Calculated properties

* near-interfacial V_O defect containing 2 added H atoms, m-HfO2(001) on a-SiO2, 5.9 Å into the monoclinic HfO2 from interface 1: HISS (remark: one site in one model; shallow levels aren't counted; the passivant doesn't stay bonded at the defect; its depth differs with its charge) most stable charge state for EF at the valence band maximum of monoclinic HfO2 4 e, stable charge with the Fermi level at the CBM of monoclinic HfO2 -4 e
* amorphous In-Ga-Zn oxide (In:Ga:Zn = 10:1:1), O atom (bonded to 3 In; 3.57 Å from the defect) at an O vacancy (charge 0; the missing O was bonded to 4 In; nearest metals In at 1.5 Å, In at 1.9 Å, In at 2.4 Å, In at 2.6 Å and In at 3.7 Å): LAK on r²SCAN geometries (remark: such values missed their lab check; a learned potential made the glass; includes a lasting rearrangement of the glass) NQCC C_Q for ¹⁷O 4.45 MHz
* MgO (space group Fm-3m), calcium–vacancy pair moving on the magnesium sublattice, path: the lowest for long-range travel, charge -2: HSE06 (remark: not checked against measurements) barrier height for migration 2.32 eV, migration volume ΔVm = ∂Em/∂P 3.0 Å3, dE_m/dε for in-plane biaxial strain, (001) plane (ε > 0 in tension, min. over orientations) -152 meV/%, highest slope of migration energy vs. tensile biaxial strain in the (001) plane among hop orientations 12 meV/%, lowest (signed) strain coefficient of the migration energy among orientations, under uniaxial tension along [110] -212 meV/%, upper limit over orientations of the slope of hopping barrier versus tensile strain, uniaxial loading along [110] 66 meV/%
* p(2×1)-O/W(110) (0.5 ML, threefold hollow), surface W atom (bonded to O and 10 W, and to O and Ru of the adsorbate; 1.2 Å below the adsorbate-free surface's top heavy atom) beside reacted RuO4 (split into O2Ru (on W) and 2 × O (on W)), coverage 0.88 per nm²: r²SCAN ΔSCF on r²SCAN+rVV10 geometries (remark: its lab check passed, but had no case like this; other products may be lower) BE(W 4f7/2) relative to the Fermi edge with single-line experimental calibration 31.62 eV, W 4f7/2 relative binding energy (substrate line set to zero) 0.23 eV, ΔBE_initial(W 4f7/2) vs. substrate peak 0.22 eV, core-hole screening contribution to the W 4f7/2 BE shift relative to the substrate signal 0.01 eV
* amorphous In-Ga-Zn oxide (In:Ga:Zn = 2:1:1), O atom (bonded to 1 In, 1 Ga and 1 Zn; 3.07 Å from the defect) at an O vacancy (charge +2; the missing O was bonded to 1 In, 2 Ga and 1 Zn; nearest metals In at 1.9 Å, Ga at 2.2 Å, Zn at 2.2 Å, Ga at 2.3 Å and Zn at 2.9 Å): r2SCAN (remark: such values missed their lab check; a learned potential made the glass) NQCC C_Q for ¹⁷O -2.90 MHz, quadrupolar asymmetry parameter ηQ 0.51
* cubic Y2O3 (space group Ia-3), Cu on Y's site, on the Y site with 6 O neighbours at a mean 2.28 Å, net spin 2 μB at charge 0 and 1 μB at charge -1, in a metastable form at charge 0: r2SCAN (remark: the host also self-traps holes; such energies were too low in their lab check) classical (Franck-Condon) emission energy for radiative hole capture at charge -1 0.13 eV, vertical optical transition energy for hole ionization at q = 0 2.31 eV
* step (CH3)2NNH2* → CH3N(CH2)NH2* + H* on hfac-precovered Rh(111) (1.3 hfac/nm²), 1.57 nm² cell, hfac: hexafluoroacetylacetonate: harmonic transition-state theory on rev-vdW-DF2 (remark: this method missed its lab check on clean surfaces' barriers; may be too fast, as any rise to the separated fragments isn't counted) log10 kf(200 °C) in s⁻¹ 6.8, log10 kf(300 °C) in s⁻¹ 7.8, log10 kf(400 °C) in s⁻¹ 8.5
* 4H-CSi (space group P63mc), arsenic at an interstitial site, 4H polytype, charge +5: r²SCAN + T-matrix (remark: not checked against measurements; the defect's scattering is probably a little low; a charged defect's resonance can depend on the cell's size) first (lowest) phonon-scattering resonance frequency, from phase shifts, whether sharp or broad 6.7 THz
* OZn (space group P63mc), wurtzite structure, in uniaxial strain normal to (11-20), lateral lattice held: r2SCAN (remark: not checked against measurements; approximate; only a few wavevectors were tested) Cauchy stress at the first lattice instability (elastic type) 26.5 GPa, tensile ε_eng at instability onset 18.4 %
* Cl-terminated m-HfO2(-111) (9.2 Cl nm⁻²), reaction Hf(CF3COO)* + Cl* + CF3COOH(g) → Hf(CF3COO)2* + HCl(g) at a top Hf atom (originally bonded to 4 O and 3 Cl), 1.31 nm² cell: r²SCAN+rVV10 (remark: not checked against measurements; includes the strain of a crowded layer; may include a rearrangement of the surface) ligand-uptake reaction energy -0.55 eV
* alpha-quartz O2Si (space group P3221), complex of fluorine at the oxygen position and an oxygen monovacancy, net spin 0 μB at charge +1 and 1 μB at charge 0: DD-r²SCAN (remark: one vibration describes it poorly; such values missed their lab check) S (q = +1, from the q = 0 geometry) 43, ħΩ (charge +1, +1/0 configuration coordinate) 47 meV, S (q = 0, from the q = +1 geometry) 66, ħΩ (charge 0, +1/0 configuration coordinate) 36 meV, luminescence band width at 0 K for capture of an electron by the defect with charge +1 0.61 eV, PL band width W(0 K) for hole capture by the 0 state 0.64 eV
* bare Ir(111), ordered monolayer of the amine C6H7N (R-NH2 → RNH2*, R = phenyl), 5.24 molecules per nm², 2 per cell: rev-vdW-DF2 (remark: this kind of calculation missed its lab check; such changes were mostly too negative; not every molecule is bonded to the surface) coating-induced work function change -2.20 eV
* hydrolytic cleavage of the Si-O linkage of Si(CF3)(OH)2-OSiH3 by H3O⁺(aq) (cluster model, low-k film or silane monolayer), 3 further explicit waters, etchant at 1 mol/L, an alternative to the lowest path found, associative path: r²SCAN-D4/SMD//B3LYP-D4 (remark: this method missed its lab check; probably too high, as the hydronium must stay beside the bond) Gibbs free energy barrier at 25 °C (largest rise from the reactants or any preceding minimum) 80.9 kJ mol⁻¹
* ZB AsGa, complex of silicon at the arsenic position and a gallium monovacancy, charge -2, C3v symmetry, atom: the defect's Si, with 3 Ga as neighbours: r2SCAN (remark: a nearby empty level may soften the modes too much) Einstein frequency along the stiffest axis (all other atoms fixed) 337 cm^-1, second-highest vibrational wavenumber from the single-atom partial Hessian (all other atoms frozen) 337 cm^-1, lowest principal Einstein frequency of the atom with the rest of the lattice held fixed 149 cm^-1
* SiCl2OCH(CH3)2* → CH3CH(CH3)O* + SiCl2* on the Si/Ti-terminated C54-TiSi2(131) surface, indexed with a < b < c: harmonic transition-state theory on optB88-vdW//rev-vdW-DF2 (remark: the same calculation in rev-vdW-DF2 missed its lab check on barriers; the saddle has no imaginary mode on a rigid slab; the barrier may be too low, as DFT didn't follow the whole path) log10 kf(200 °C) in s⁻¹ 7.2, log10 kf(300 °C) in s⁻¹ 8.2, log10 kf(400 °C) in s⁻¹ 8.9, log10 of the site-normalized backward rate constant in s⁻¹ at unit coverages, 300 °C 2.8
* wz-GaN:Ca,Sn with 25% Ca and 25% Sn as percentages of all cation sites, stress-free, one quasi-random Ga24Ca12Sn12N48 cell, lowest unconstrained path found for polarization reversal in 48 formula units: LDA (remark: not checked against measurements) barrier height for polarization switching 66.4 meV per formula unit
* transition state of the gas-phase protolysis MoCp2Cl2 + CH3OH → Mo(CH3O)CpCl2 + CpH, singlet path: ωB97X-D3(BJ) (remark: spin-contaminated) bond-breaking Mo···C distance 2.47 Å, order of the breaking molybdenum-carbon bond from Mayer analysis 0.90, bond-breaking H···O distance 1.33 Å, order of the breaking hydrogen-oxygen bond from Mayer analysis 0.29, length of the developing molybdenum–oxygen bond 1.98 Å, Mayer bond order (MBO) of the Mo–O bond being formed 0.65
* ligand exchange reaction [V(H2O)6]³⁺ + H3SiO4⁻ → [V(H3SiO4)(H2O)5]²⁺ + H2O in water, ligand, in any protonation state: silicate: PBE0-D3(BJ)/SMD//B3LYP-D4 with 12 explicit outer waters (remark: the same calculation in ωB97M-V/SMD missed its lab check; the method's mean absolute error on like measurements is 3.3 log units) log stability constant (log₁₀ K) at 25 °C 5.9
* a-InGaO (In:Ga = 2:1), O atom (bonded to 2 In and 1 Ga; 3.90 Å from the defect) at an O vacancy (charge +2; the missing O was bonded to 4 In; nearest metals In at 2.2 Å, In at 2.4 Å, In at 2.6 Å, In at 2.7 Å and In at 3.5 Å): HSE06 on r²SCAN geometries (remark: such values missed their lab check; a learned potential made the glass; the sign means little, as η is near 1) NQCC C_Q for ¹⁷O 4.28 MHz
* the aqueous oxidation of the Ge-Si bond of GeH2(SiH3)-SiH3 (a cluster model of SiGe) by H2O2 with HCl, 3 further explicit waters, etchant at 1 mol/L, its parts already together, one-step oxidation: r²SCAN-D4/SMD//B3LYP-D4 (remark: this method missed its lab check) Gibbs energy barrier ΔG‡ from separated reactants, new Ge-O and Si-O bonds, cleaved Ge-Si and O-O bonds and 2 H transfers, 25 °C 99.5 kJ mol⁻¹
* fcc Al Σ5 (310)[001] symmetric tilt grain boundary with Zn segregant, 0.99 solute atoms per nm²: RPBE (remark: the same calculation in r2SCAN missed its lab check) E_seg at the most stable site (reference: most stable site in bulk Al, negative = bound) -0.13 eV
* bixbyite In2O3 (space group Ia-3), B on In's site, C2-symmetric In site, charge +2, B relaxed off the site: r2SCAN B self-force constant along the softest principal axis 18.7 eV/Å², intermediate principal value of the onsite force-constant tensor Φii of the boron atom 26.6 eV/Å², on-site spring constant k_max of boron in the direction of greatest stiffness 30.6 eV/Å²
* CaMgSi2O6 with an amorphous structure, reaction Ca-O + H2 → Ca-H + H-O of one molecule with one Ca-O bond, at the bond with the lowest transition state found: r²SCAN+rVV10 (remark: barely checked against measurements; a learned potential made the glass; probably about 0.2 eV too low, to judge by coupled cluster on molecules; the search is unsure in glasses with a metal; the attacked bond doesn't fully break) barrier height from the molecule's lowest-energy configuration adjacent to the bond 0.91 eV
* excess nitrogen atom in a-Ru70Ta30, in one cell, at the most stable site, with nearby atoms Ta 2.00, Ta 2.03, Ta 2.05, Ru 2.21, Ru 2.29 Å away: r2SCAN (remark: a most stable site has a host atom moved to another place, and a lower one may have been missed; a learned potential made the glass) Bader charge on N -1.44 e, approximate partial volume of N 6.1 Å3, maximum host-atom displacement d_max (found for ruthenium) 3.19 Å
* heavily Ta-doped In2O3 (Ia-3) with 1.56% substitution on the In sublattice (4.8×10²⁰ cm⁻³), periodic array of neutral dopants, site beside 6 O, at the undoped r2SCAN lattice, site symmetry 2, no spin-orbit coupling: TASK on r²SCAN geometries (remark: not checked against measurements; another form is close in energy, and other methods may prefer it) mean energy of the second-lowest Ta d level in the conduction band above the valence band edge 5.33 eV, bottom of the second-lowest Ta d level in the conduction band above the valence band edge 5.26 eV, maximum energy of the second-lowest Ta d level within the conduction band above the VBM 5.41 eV, occupation of the second-lowest conduction-band Ta d level 0.0 %, Ta projection of the second-lowest Ta d-like band in the CB 50 %
* a Ga vacancy with added H near the interface of Al2O3 on As-terminated In0.5Ga0.5As(001), 5.4 Å into the In0.5Ga0.5As from interface 1, the upper As-terminated (001) face of In0.5Ga0.5As against Al2O3: HSE06 (remark: one site in one model) net spin moment of the cell at charge -2 0.00 μ_B, shortest bond length of the H atom, to As, charge state -2 1.509 Å, partial charge of the hydrogen atom from intrinsic atomic orbitals, charge state -2 0.04 e
* W-substituted Zn2SnO4 (P4122) (3.12% Zn-site substitution, [W] = 7.7×10²⁰ cm⁻³), periodic array of neutral dopants, site beside 6 O, at the undoped r2SCAN lattice, site symmetry 2, no spin-orbit coupling: TASK on r²SCAN geometries (remark: not checked against measurements) cell volume times rms matrix element of the dopant potential between conduction states separated by 0.63 Å⁻¹ and lying 1.11 eV from the band edge 26 eV Å³
* ordered Hf0.5Zr0.5O2 (space group Pc), complex of gallium at the hafnium position and yttrium at the hafnium position, polar orthorhombic phase, Hf and Zr in alternate (001) planes, charge -1, spin 1/2, about C1 symmetry, nucleus: Zr with 7 O at 2.02 to 2.27 Å, 2.27 Å from the atom with the most spin: r²SCAN on HSE06 geometries (remark: a lower, rearranged state exists; the isotropic part lacks core polarization; in a test radical the isotropic part was over 25% off the all-electron value) anisotropic component (A∥ − A_iso)/2 of the ⁹¹Zr hyperfine tensor 0.25 MHz
* gaseous As(NMe2), name: (dimethylamido)arsenic: G0W0@ωB97X-D3(BJ)//ωB97X-D3(BJ) (remark: not checked against measurements; a ground state's spin is unsure) EB of occupied level 1 (numbered from the HOMO, degenerate levels grouped) 7.2 eV, EB of occupied level 2 (numbered from the HOMO, degenerate levels grouped) 8.6 eV, EB of occupied level 3 (numbered from the HOMO, degenerate levels grouped) 9.0 eV, EB of occupied level 4 (numbered from the HOMO, degenerate levels grouped) 10.2 eV, EB of occupied level 5 (numbered from the HOMO, degenerate levels grouped) 11.4 eV, EB of occupied level 6 (numbered from the HOMO, degenerate levels grouped) 12.1 eV
* bare GaN(10-10), ordered monolayer of the phosphonic acid C6H6F9O3P (R-PO(OH)2 → RPO3H* + H*, R = 1H,1H,2H,2H-perfluorohexyl, H* on a surface anion), 2.03 molecules per nm², 1 per cell: BEEF-vdW on rev-vdW-DF2 geometries (remark: not checked against measurements; protons moved, so the layer isn't quite the equation's product) energy change per molecule on reaction of the gas with the uncoated surface (negative if energy is released) -5.30 eV
* a-La2O3/a-SiO2 interface with a nearby oxygen vacancy, 3.1 Å into the amorphous La2O3 from interface 1: HSE06 (remark: one site in one model; the glass itself may hold the carrier; this method missed its lab check) Et − Ev (+1/0), a-La2O3 4.14 eV, Et − Ev (0/-1), a-La2O3 4.39 eV
* one H substituting for O in amorphous SnO2, Fermi level at the conduction band minimum, against ½O2 and ½H2: HSE06 (relaxed in HSE06) (remark: a learned potential made the glass; not checked against measurements; some of its traps are shallow in r2SCAN, and may ionise in a larger cell; at some sites another trap is over 1 eV lower) standard deviation of the site-dependent formation energy for the charge state q = -1 0.86 eV